OsBeSi (I4mm) was studied in r²SCAN, where its volume equals 11.3 Å³ per atom.
Within HSE, AgInMo2O8 (silver indium molybdenum oxide) (P2/c) is found to have a magnetic moment of 0.00 μB per atom.